Within transition-state theory on rev-vdW-DF2//r2SCAN+rVV10, the reaction O-H* + HfCl4 → O-HfCl3* + HCl at a full inhibitor layer of trimethoxy(propyl)silane (bound by Si(nPr)(OMe)3 + H* → SiC5H13O2* + CH4O; 2.8 per nm²), less one molecule per cell, on amorphous SiO2 surface with an OH density of 4.1 nm⁻² (10 Pa gas pressure, 1.45 nm² cell) (remark: not checked against measurements; an unconfirmed saddle; one patch of a glass that a learned potential made; the slab has a lower form; with estimated vibrations) is found to have an Arrhenius activation energy referenced to the adsorbed state at 250 °C of 0.40 eV, a decadic logarithm of the rate coefficient in s⁻¹ for reaction out of the adsorbed state at 250 °C of 9.2, a log10 of the rate constant of the reverse reaction in s⁻¹ at 250 °C of 10.3 and a log10 of the reaction probability at 250 °C of 0.0.